HSE06 run on ScSr2O3F (P4/nmm), (001)-oriented surface, F-terminated, with Sr beneath, from the bulk band edges finished: CBM depth below vacuum = -0.34 eV
HSE06 run on InCu2BSe4 (I-4), (110)-oriented surface, Se-terminated, with CuIn beneath, from the bulk band edges finished: CBM depth below vacuum = 3.89 eV
r2SCAN run on Ti2La2SiO9 (C2/m), (100)-oriented surface, O-terminated, with La beneath, from the bulk band edges finished: CBM depth below vacuum = 3.43 eV
r2SCAN run on lithium tetrachloroaluminate (P21/c), (100)-oriented surface, Cl-terminated, with Li beneath, from the bulk band edges finished: CBM depth below vacuum = 1.85 eV
HSE06 run on ordered ZnGeAs0.5P1.5 (C2), (100)-oriented surface, terminated by a half layer of P, with ZnGe beneath, from the bulk band edges finished: CBM depth below vacuum = 3.91 eV
HSE06 run on W2SrO6 (C2/m), (001)-oriented surface, terminated by a half layer of Sr, with 3 O beneath, from the bulk band edges finished: CBM depth below vacuum = 0.86 eV
HSE06 run on Nb4Ba5O15 (P-3m1), (01-11)-oriented surface, BaO2-terminated, with O beneath, from the bulk band edges finished: CBM depth below vacuum = 2.50 eV
HSE06 run on CuNd2KS4 (Cmcm), (130)-oriented surface, terminated by a half layer of Cu, with K beneath, from the bulk band edges (remark: 4f levels left out) finished: CBM depth below vacuum = 3.09 eV
r2SCAN run on β-magnesium silicide, (111)-oriented surface, Mg-terminated, with Si beneath, from the bulk band edges finished: CBM depth below vacuum = 2.80 eV
HSE06 run on SrCu2O3 (Cmmm), (001) surface, ending in half a plane of Sr over Cu2O3, from the bulk band edges finished: CBM depth below vacuum = -0.28 eV
HSE06 run on ordered CuInTe1.5S0.5 (C2), (20-1)-oriented surface, Cu-terminated, with S beneath, from the bulk band edges finished: CBM depth below vacuum = 4.45 eV
HSE06 run on Sr2PdIrO6 (C2/m), (100) surface, ending in Sr over O, from the bulk band edges finished: CBM depth below vacuum = 1.86 eV